MACE-MPA-0 (machine-learned potential) run on Co₅Ni₆Al [Immm, orthorhombic] finished: E_f = -0.10 eV per atom
PBEsol run on MgHg2WN4 [I-42m] finished: volume per atom = 14.8 Å^3/atom
PBEsol run on cubic perovskite BaTiO₃, +4.5% shear strain between [001] and [110] finished: computed bandgap energy = 1.64 eV; vs lab value: unstrained BaTiO3 (Pm-3m): band gap = 3.41 eV (thermal gap from high-temperature equilibrium conductivity (above 600 C), conductivity minimum vs PO2)
SevenNet-l3i5 (machine-learned potential) run on Sn₃CuAu₂ [R3̄c, rhombohedral] finished: bulk modulus B = 75 GPa
PBEsol run on La₂NiZnO₆ [R3̄, rhombohedral] finished: computed min. direct gap = 0.997 eV
r2SCAN run on Au₃Ag [Pmm2, orthorhombic] finished: Fermi velocity averaged over the Fermi surface = 11.61 10⁵ m/s
PBEsol run on Gd₂Fe₂O₃Se₂ [I4/mmm, tetragonal] finished: net spin moment = 2.30 μ_B/atom
r2SCAN+SOC run on YGe₃ [Cmcm, orthorhombic], at 2 GPa finished: near-Fermi-level density of states (DOS, window half-width ≈ 0.2 eV) = 0.283 states/eV per atom
MACE-MPA-0 (machine-learned potential) run on Ti₂TaNbNi₂Al₁₀ [I4/mmm, tetragonal] finished: bulk modulus B = 139 GPa
PET-OMat-S (machine-learned potential) run on IrAg2CuAl4 [P3m1] finished: elastic constant C44 = 25.12 GPa, ν (Hill average) = 0.383, longitudinal wave velocity of the polycrystalline aggregate = 4.533 km s⁻¹, polycrystalline shear wave velocity = 1.977 km s⁻¹, Debye temperature from elastic constants = 263.6 K
rMS-RPBEl run on TaMoPt₈ [Cmmm, orthorhombic] (remark: doubtful: it includes the strain energy of another functional's geometry) finished: E_f = -0.31 eV per atom
HSE06 run on FeSi₅ [I4/mcm, tetragonal], -1% biaxial strain in the (001) plane finished: computed bandgap energy = 0.00 eV